{"compound": "RuCl(CO) adsorbed on the Al-terminated RuAl(100) surface pre-covered by 5.6 I nm⁻²", "system": "1.07 nm² of surface per periodic cell", "method": "r2SCAN+rVV10//rev-vdW-DF2", "remark": "the same calculation in rev-vdW-DF2 missed its lab check on clean surfaces", "formation energy (reference states: Ru(s), CH₄(g), H₂O(g), HCl(g), H₂(g)) [eV]": 1.11, "shift in adsorption energy vs. the clean surface (positive if weaker) [eV]": 0.58}
{"compound": "Mo₂N(001) slab (β phase, Mo/N termination) with PH₂ adsorbed", "method": "r2SCAN+rVV10//rev-vdW-DF2", "remark": "the same calculation in rev-vdW-DF2 missed its lab check; some starts fell apart, so it may be short-lived", "formation energy with PH₃(g) and H₂(g) as reference states [eV]": -1.86}
{"compound": "atomic Rh adsorbed on Rh(111) precovered with 3.0 PF3 per nm²", "system": "1.01 nm² of surface per periodic cell", "method": "RPBE//rev-vdW-DF2", "remark": "the same calculation in rev-vdW-DF2 missed its lab check on clean surfaces", "formation energy relative to the Rh bulk phase [eV]": 1.51, "shift in adsorption energy vs. the clean surface (positive if weaker) [eV]": 0.15}
{"compound": "NH2 adsorbed on Al/Rh-terminated RhAl(110)", "method": "rev-vdW-DF2", "remark": "this method missed its lab check", "formation energy with NH₃(g) and H₂(g) as reference states [eV]": -0.51}
{"compound": "CH₃CH(CH₃)NC(CH₃)NC(CH)CH₃(ads) on NiAl(110) with Al/Ni termination", "method": "RPBE//rev-vdW-DF2", "remark": "the same calculation in rev-vdW-DF2 missed its lab check", "formation energy E_f with respect to gaseous CH₄, NH₃ and H₂ [eV]": 9.96}
{"compound": "F on O's site in amorphous Ga-Zn oxide (Ga:Zn = 2:1)", "system": "at an O site originally bonded to Ga at 1.82 Å, Ga at 1.84 Å, Zn at 1.95 Å, Fermi level at the conduction band minimum, against ½F2 and ½O2", "method": "DD-PBE0", "remark": "a learned potential made the glass; not checked against measurements; one site in one model; includes a lasting rearrangement of the glass", "formation energy in charge state +1 [eV]": 0.26, "formation energy in charge state -1 [eV]": 0.00}
{"compound": "adsorbed Al(CH₃)₂ClF on the Al-terminated γ-TiAl(110) surface", "method": "optB88-vdW//rev-vdW-DF2", "remark": "the same calculation in rev-vdW-DF2 missed its lab check", "formation energy (reference states: Al(s), CH₄(g), HCl(g), HF(g), H₂(g)) [eV]": -3.45}
{"compound": "ZrI adsorbed on Si-terminated ZrSi2(021) (axes c < a < b)", "method": "optB88-vdW//rev-vdW-DF2", "remark": "the same calculation in rev-vdW-DF2 missed its lab check", "formation energy with Zr(s), HI(g) and H₂(g) as reference states [eV]": -2.78}
{"compound": "CHOH adsorbed on the Si-terminated CoSi₂(111) surface", "method": "optB88-vdW//rev-vdW-DF2", "remark": "the same calculation in rev-vdW-DF2 missed its lab check", "formation energy E_f with respect to gaseous CH₄, H₂O and H₂ [eV]": 1.58}
{"compound": "interstitial H near Si₃N₄-covered polar faces of GaN", "system": "0.2 Å into the amorphous Si3N4 from interface 2, the N face, (000-1), of GaN against Si3N4, bonded to 1 N at charge +1, bonded to 1 N at charge -1, Fermi level at the VBM of GaN, against H2 molecules", "method": "HISS", "remark": "one site in one model; not checked against measurements", "defect formation energy in charge state +1 [eV]": -3.72}
{"compound": "CCCH(O)O/Mo(321) adsorption system", "method": "rev-vdW-DF2", "remark": "this method missed its lab check", "formation energy E_f with respect to gaseous CH₄, H₂O and H₂ [eV]": 1.61}
{"compound": "PH₂ adsorbed on the Si-terminated (101̄1) surface of hexagonal MoSi₂", "method": "optB88-vdW//rev-vdW-DF2", "remark": "the same calculation in rev-vdW-DF2 missed its lab check; the surface itself rearranges", "formation energy with PH₃(g) and H₂(g) as reference states [eV]": -1.44}
{"compound": "Ir(CH₂CCH₂)(ads) on IrSi(011) (b < a < c setting) with outermost Si layer", "method": "RPBE//rev-vdW-DF2", "remark": "the same calculation in rev-vdW-DF2 missed its lab check", "formation energy with Ir(s), CH₄(g) and H₂(g) as reference states [eV]": 4.36}
{"compound": "interstitial fluorine in amorphous indium gallium zinc oxide (In:Ga:Zn = 5:1:6)", "system": "mean over sites, Fermi level at the conduction band minimum, against ½F₂", "method": "r²SCAN", "remark": "a learned potential made the glass; not checked against measurements", "formation energy in charge state -1 [eV]": -2.98}
{"compound": "CHCHCHCHCCH adsorbed on Al-terminated θ-CuAl2(001)", "method": "optB88-vdW//rev-vdW-DF2", "remark": "the same calculation in rev-vdW-DF2 missed its lab check", "formation energy with CH₄(g) and H₂(g) as reference states [eV]": 5.92}
{"compound": "CHCC on the Si-terminated (021) facet of TiSi₂ in the C49 structure (axis convention a < c < b)", "method": "RPBE//rev-vdW-DF2", "remark": "the same calculation in rev-vdW-DF2 missed its lab check", "formation energy with CH₄(g) and H₂(g) as reference states [eV]": 4.90}